PET-OMat-S (machine-learned potential) predicts that Sn5Ge3Si2 (Cm) has a cell volume per atom of 29.1 Å³/atom.

B3PW91 predicts that GaAl2AsSb2 (P3m1) (-1.5% biaxial strain in the (0001) plane) has a calculated Eg^dir of 1.149 eV.

PET-MAD-S 1.6 (machine-learned potential) gives AuScSe2 (P3m1) a bulk modulus B of 29 GPa.

CHGNet 0.3.0 (machine-learned potential) gives TiCo6Ge6 (P6/mmm) (-2.4% isotropic strain within the (11-20) plane) a strain energy Es of 8.320 meV atom⁻¹ and an average in-plane normal stress (+ tensile, − compressive) of -4.809 GPa.